crystal  symmetry  case  experiment  functional  remark  result
K2Li2ThS4  C2/m  -  -  PBEsol  doubtful  electron effective mass 0.90 electron masses
Ti2InN MAX phase  -  B-on-N substitution, substitution level 1/8  -  PBEsol  -  substitution energy 2.52 eV
EuNiSi2 (001)  Cmcm  film 4.0 angstroms in thickness  -  PBEsol+U+SOC  not the ground state; doubtful: it includes the strain energy of another functional's geometry  surface energy 1.35 J/m²
HgZnSe2 (010)  Cm  film 4.1 angstroms in thickness  -  HSE06  -  calculated band gap 2.46 eV
BaPdAsO5  C2/c  Te-on-As substitution, substitution level 1/4  -  PBEsol  doubtful  net spin moment of the cell 0.333 μB; largest spin moment on one atom 0.046 μB
AgIn5Te8  P-42m  Sb-on-Te substitution (next to 1 Ag and 2 In), substitution level 1/16  -  PET-MAD-S 1.6+D3(BJ) (machine-learned potential)  -  substitution energy 1.20 eV
Ni5GaSe8  I-4m2  neutral Ni vacancy (6-fold site), 28-atom cell  -  HSE06  -  density of states within about 0.4 eV of the Fermi level 0.458 states/eV per atom
CaCrO3 (001)  Pnma  film 10.5 angstroms in thickness  -  r²SCAN  not the ground state  magnetic moment 0.40 μB per atom
Ba4SeTe3  Cmmm  -  -  AM05  -  bulk modulus 33 GPa
Cr2As  P4/nmm  -  ordered moment = 1.2 μB (for Cr, 77 K, Cr II site)  PBEsol  doubtful  density of states within about 0.4 eV of the Fermi level 0.873 states/eV per atom; spin polarisation near the Fermi level -21.73 %; largest spin moment on one atom 1.365 μB
Mg7PdC4  Amm2  pair in the middle configuration  -  MS1  -  calculated gap between filled and empty levels 0.000 eV
SrCaPtAu  -  (110) film, about 8 Å thick, with Ag for the outermost Au  -  HSE06  -  work function 2.83 eV
HfSn7B4N4  Cm  -  -  PET-OMat-S (machine-learned potential)  -  elastic Debye temperature 231.4 K
WAl12  Im-3  Sn-on-Al substitution, substitution level 1/24  -  r²SCAN  doubtful  substitution energy 0.63 eV
Mg3Y3Pt2Al  P31m  Hf-on-Y substitution, substitution level 1/9  -  TPSS  -  density of states within about 0.4 eV of the Fermi level 0.661 states/eV per atom
Y2PtAs2  -  (11-20)-cut slab, thickness t ≈ 8 Å (ordered-cell indices)  -  PBEsol  -  ionization energy 3.89 eV
Ti4Ni3Ag5Al4  P-43m  -  -  vdW-DF2  -  formation energy -0.19 eV per atom
α-WO3  P4/ncc  Fe-on-W substitution, substitution level 1/8  -  r²SCAN  -  lattice constant a 5.188 Å; lattice constant c 7.892 Å; mean distance from the doped site to its 5 nearest neighbours 1.809 Å; change in volume per atom -1.929 %
Ba2AuO2I  R-3m  -  -  r²SCAN  -  lattice constant a 4.381 Å; lattice constant c 31.24 Å
CdZn3S3Se  Cm  neutral O at an interstitial site, supercell of 32 atoms  -  LDA  doubtful: the result may owe much to the strain of another method's geometry  calculated widest gap near the Fermi level 1.327 eV; calculated gap between filled and empty levels 1.327 eV
LaRhGa3 (100)  I4mm  film 8.6 angstroms in thickness  -  LDA  -  density of states within about 0.2 eV of the Fermi level 0.616 states/eV per atom
Hf3Si2  P4/mbm  Pt-on-Hf substitution (4-fold site), substitution level 1/24  -  HSEsol  -  density of states within about 0.4 eV of the Fermi level 0.485 states/eV per atom
Ta4Ru2NiPdSn4  I-4  -  -  r²SCAN  -  electron effective mass 0.65 electron masses
L12 TaRh3  Pm-3m  Sb substituting for Ta, 1 in 8  -  r²SCAN  -  substitution energy 1.49 eV
Ti2VB2  P4/mbm  neutral Ti-on-V antisite, 30-atom cell  -  PBEsol  -  density of states within about 0.4 eV of the Fermi level 0.879 states/eV per atom
RuIr3 (110)  P4/mmm  film 9.5 angstroms in thickness  -  HISS  doubtful: it includes the strain energy of another functional's geometry  surface energy 3.81 J/m²
CaHf2Ir2 (100)  I4/mmm  film 4.4 angstroms in thickness  -  r²SCAN  -  work function 3.23 eV
RbEuS2  R-3m  As substituting for S, 1 in 14  -  HISS  -  net spin moment of the cell 41 μB; largest spin moment on one atom 6.095 μB
YTi2Rh2 (100)  I4/mmm  film 6.3 angstroms in thickness  -  r²SCAN  -  work function 3.83 eV
BSF  Amm2  neutral Li at an interstitial site, supercell of 24 atoms  -  N12  doubtful  net spin moment of the cell 0.006 μB; largest spin moment on one atom 0.001 μB
PtCu2 (11-20)  P-3m1  film 8.0 angstroms in thickness  -  EAM (force field)  -  surface energy 2.30 J/m²
In5NP2As2  Cm  neutral As-on-P antisite (site 2 of 2), 30-atom cell, from the pure elements  -  HSE06  doubtful: it includes the strain energy of another functional's geometry  formation energy 0.00 eV